First-principles data

Within DD-PBE0 on HSE06 geometries, a chromium substitutional on silicon in β-N₄Si₃ in P6₃/m (charge -2, spin 2, about Cs symmetry, nucleus: N with 2 Si at 1.64 Å and 1 Cr at 2.00 Å, 2.0 Å from the atom with the most spin, mean of 2 alike) is found to have an isotropic part of the nitrogen-14 hyperfine tensor of -1.25 MHz, an axial part b of the ¹⁴N hyperfine interaction (A∥ = a_iso + 2b) of -0.26 MHz, a ¹⁴N NQCC of 1.18 MHz and a net unpaired spin inside the atomic Voronoi polyhedron of 0.063 electrons.
Within r2SCAN on HSE06 geometries, an aluminum substitutional on silicon in sinoite (N₂OSi₂) (charge 0, spin 1/2, about C1 symmetry, nucleus: N with 2 Si at 1.68 to 1.70 Å and 1 Al at 1.81 Å, 2.89 Å from the atom with the most spin) (remark: in a test radical the isotropic part was over 25% off the all-electron value) is found to have an isotropic part of the nitrogen-14 hyperfine tensor of 8.28 MHz and an axial part b of the ¹⁴N hyperfine interaction (A∥ = a_iso + 2b) of 4.31 MHz.
An aluminum–nitrogen divacancy in AlN (charge +1, spin 1/2, about C1 symmetry, nucleus: N with 4 Al at 1.88 to 1.90 Å, 2.91 Å from the atom with the most spin, the higher in isotropic coupling's size of 2 such) was studied in HSE06 hybrid DFT, where its isotropic part of the nitrogen-14 hyperfine tensor equals 3.67 MHz, its axial part b of the ¹⁴N hyperfine interaction (A∥ = a_iso + 2b) equals 1.88 MHz, its ¹⁴N NQCC equals 0.08 MHz, its net unpaired spin inside the atomic Voronoi polyhedron equals 0.032 electrons, its atomic s spin population ρs (PAW sphere) equals 0.002 electrons and its p-projected spin magnetization within the atom's PAW sphere equals 0.023 electrons.
A nitrogen substitutional on oxygen paired with a nitrogen substitutional on oxygen in low quartz (O₂Si) (charge +1, spin 1/2, about C1 symmetry, nucleus: N with 1 N at 1.38 Å and 2 Si at 1.85 to 1.86 Å, part of the defect, 1.38 Å from the atom with the most spin) was studied in PBEsol on HSE06 geometries, where its isotropic part of the nitrogen-14 hyperfine tensor equals 11.9 MHz, its axial part b of the ¹⁴N hyperfine interaction (A∥ = a_iso + 2b) equals 22.6 MHz, its ¹⁴N NQCC equals 3.80 MHz and its net unpaired spin inside the atomic Voronoi polyhedron equals 0.429 electrons.
A nitrogen vacancy paired with a hydrogen interstitial in GaN (charge +1, spin 1/2, about Cs symmetry, nucleus: N with 4 Ga at 1.92 to 1.95 Å, 1.92 Å from the atom with the most spin, mean of 4 alike) was studied in PBEsol on HSE06 geometries (remark: this charge is never the stable one), where its isotropic part of the nitrogen-14 hyperfine tensor equals 19.0 MHz, its axial part b of the ¹⁴N hyperfine interaction (A∥ = a_iso + 2b) equals 2.47 MHz, its ¹⁴N NQCC equals 0.35 MHz and its net unpaired spin inside the atomic Voronoi polyhedron equals 0.055 electrons.
N on O's site next to Si on Hf's site in monoclinic HfO2 in P21/c (charge 0, spin 1/2, on the O site with 4 Hf at a mean 2.20 Å, about C1 symmetry, nucleus: N with 1 Si at 1.77 Å and 3 Hf at 2.38 to 2.78 Å, part of the defect and with the most spin) was studied in DD-PBE0 on HSE06 geometries (remark: this charge is never the stable one), where its isotropic part of the nitrogen-14 hyperfine tensor equals 24.5 MHz, its axial part b of the ¹⁴N hyperfine interaction (A∥ = a_iso + 2b) equals 35.3 MHz, its ¹⁴N NQCC equals 4.78 MHz and its net unpaired spin inside the atomic Voronoi polyhedron equals 0.766 electrons.
A boron–nitrogen divacancy in BN in F4̄3m (charge -1, spin 1/2, about Cs symmetry, nucleus: N with 4 B at 1.56 to 1.59 Å, 2.45 Å from the atom with the most spin, mean of 2 alike) was studied in DD-PBE0 on HSE06 geometries, where its isotropic part of the nitrogen-14 hyperfine tensor equals 7.35 MHz, its axial part b of the ¹⁴N hyperfine interaction (A∥ = a_iso + 2b) equals 2.42 MHz, its ¹⁴N NQCC equals 0.17 MHz and its net unpaired spin inside the atomic Voronoi polyhedron equals 0.038 electrons.
A nitrogen substitutional on oxygen in OZn (charge 0, spin 1/2, about Cs symmetry, nucleus: N with 4 Zn at 1.96 to 2.01 Å, part of the defect and with the most spin) was studied in HSE06 hybrid DFT (remark: its structure isn't quite that of the measured centre), where its isotropic part of the nitrogen-14 hyperfine tensor equals 19.3 MHz, its axial part b of the ¹⁴N hyperfine interaction (A∥ = a_iso + 2b) equals 32.0 MHz, its ¹⁴N NQCC equals 5.53 MHz, its electric field gradient asymmetry parameter equals 0.01, its net unpaired spin inside the atomic Voronoi polyhedron equals 0.695 electrons and its atomic s spin population ρs (PAW sphere) equals 0.016 electrons.